crystal, case, method, remark, result
L12 HfRh3, -, RPBE + Boltzmann transport with electron-phonon scattering, the same calculation in r2SCAN missed its lab check, "intrinsic (phonon-limited) resistivity ρ at 295 K 13.3 μΩ-cm; electron mean free path λ at 295 K, from the ρλ product and the phonon-limited resistivity 5.56 nm"
the gas-phase ligand exchange ZnCl2 + Al(C2H5)3 → Zn(C2H5)Cl + Al(C2H5)2Cl, -, PW6B95-D3(BJ)//ωB97X-D3(BJ), not checked against measurements, ΔrH(298 K) -51.0 kJ/mol
a single Mo adatom on bare MgO(100), -, r²SCAN+rVV10, -, "shortest distance to an O atom at the most stable adsorption site 2.47 angstrom; perpendicular height over the clean surface's highest atom, in the most favorable site 2.51 angstrom; Bader charge at the most stable site -0.03 e; unsigned Hirshfeld spin moment of the adatom in its ground-state adsorption site 5.46 μB"
amorphous In-Ga-Zn-O (In:Ga:Zn = 4:1:1), "O atom (bonded to 2 Ga and 1 Zn; 2.39 Å from the defect) at interstitial H (charge -1; as a hydroxyl; nearest metals Zn at 2.5 Å, In at 2.8 Å, In at 2.8 Å, Ga at 3.0 Å and Ga at 3.1 Å)", r²SCAN, "such values missed their lab check; a learned potential made the glass; it may ionize in a larger cell; metals trap two of the electrons, and in HSE06 such forms are almost never as stable as charge +1; the sign means little, as η is near 1", ¹⁷O QCC (C_Q) 4.80 MHz; electric-field-gradient (EFG) asymmetry η 0.91